MACE-MPA-0 (machine-learned potential) predicts that CsKIn2O2 (Cm) has a formation enthalpy of -1.12 eV per atom.

PBEsol gives TiV3W8 (P-4m2) a formation enthalpy of 0.35 eV per atom.

PBEsol predicts that Sn5Se4Te (Immm) has a formation enthalpy of -0.40 eV per atom.

PET-OMat-S (machine-learned potential) predicts that the V-Cr compound V3Cr5 (Cmmm) has a formation enthalpy of -0.07 eV per atom.

HSE06 gives LiCuSe (lithium copper selenide) (P6_3/mmc) (remark: doubtful: it includes the strain energy of another functional's geometry) a formation enthalpy of -0.77 eV per atom.

RPA@r2SCAN gives Al2SSe2 (P-3m1) a formation enthalpy of -1.09 eV per atom.

r2SCAN gives ordered ZrTe0.75Se1.25 (Pm) a formation enthalpy of -1.32 eV per atom.

WC predicts that the Mg-La-Fe compound MgLa3Fe (Pm-3m) has a formation enthalpy of 0.04 eV per atom.

HSE06 predicts that Pb2GeHgTe4 (Cmmm) (remark: doubtful: it includes the strain energy of another functional's geometry) has a formation enthalpy of -0.20 eV per atom.

r2SCAN+SOC predicts that the Au-Cu-Mg compound AuCu2Mg (I-4m2) has a formation enthalpy of -0.22 eV per atom.

PET-OMat-S (machine-learned potential) predicts that Hf2ZrMo3N6 (hafnium zirconium molybdenum nitride) (P-62m) has a formation enthalpy of -0.96 eV per atom.

optB88-vdW predicts that Cs3RhF6 (cesium rhodium fluoride) (Fm-3m) has a formation enthalpy of -2.68 eV per atom.

SevenNet-l3i5 (machine-learned potential) predicts that Co2B (cobalt boride) (I4/mcm) has a formation enthalpy of -0.28 eV per atom.

r2SCAN+SOC predicts that CaLaGa4 (F-43m) has a formation enthalpy of -0.55 eV per atom.

WC gives the Fe-Ni compound FeNi2 (P-3m1) a formation enthalpy of -0.02 eV per atom.

As measured, TiO2 (rutile, P42/mnm) has a formation enthalpy of -3.261 eV/atom (298 K). r2SCAN gives baddeleyite-type TiO2 a formation enthalpy of -3.33 eV per atom.

PET-MAD-S 1.6 (machine-learned potential) gives ordered Sr0.5Ca0.5As2 (C2/m) a formation enthalpy of -0.75 eV per atom.

HSE06 predicts that MgPd5Zn2 (I4/mmm) has a formation enthalpy of -0.72 eV per atom.

AM05 gives YSi2 (Cmcm) (remark: doubtful: it includes the strain energy of another functional's geometry) a formation enthalpy of -0.59 eV per atom.

WC gives SrNiPdSi (P63mc) a formation enthalpy of -0.61 eV per atom.

r2SCAN predicts that MnVPt6Ni (Fmm2) (remark: doubtful) has a formation enthalpy of -0.45 eV per atom.

N12 gives In3AlGa2P3Sb3 (P31m) (P31m order with 33% unlike pairs) a formation enthalpy of -0.14 eV per atom.

PBEsol gives the Ta-Cu compound TaCu5 (C2/m) a formation enthalpy of 0.10 eV per atom.

HSE06 gives Au4Cu4Ge (gold copper germanide) (I4/mmm) a formation enthalpy of 0.01 eV per atom.

RPA@r2SCAN gives AlGaS3 (aluminum gallium sulfide) (R3m) a formation enthalpy of -1.07 eV per atom.

PET-OMAD-S (machine-learned potential) gives ordered Si0.125Ge0.875 (Cm) a formation enthalpy of 0.01 eV per atom.

WC gives MgCd3ZnS3Se2 (P1) (P1 ordered phase, 45% dissimilar pairs) (remark: doubtful: it includes the strain energy of another functional's geometry) a formation enthalpy of -0.78 eV per atom.

r2SCAN+SOC predicts that PbSnBeSe3 (lead tin beryllium selenide) (I4mm) (remark: doubtful: it includes the strain energy of another functional's geometry) has a formation enthalpy of -0.36 eV per atom.

HSE06 gives TaAsS (P4/nmm) (remark: doubtful: it includes the strain energy of another functional's geometry) a formation enthalpy of -0.29 eV per atom.

TM predicts that Y4CoCuS2 (yttrium cobalt copper sulfide) (Amm2) (remark: doubtful: it includes the strain energy of another functional's geometry) has a formation enthalpy of -1.15 eV per atom.

PET-MAD-S 1.6+D3(BJ) (machine-learned potential) gives ordered HfSe1.25S0.75 (Pm) a formation enthalpy of -1.68 eV per atom.

SevenNet-0 (machine-learned potential) gives In2CdS4 (indium cadmium sulfide) (Fd-3m) a formation enthalpy of -0.60 eV per atom.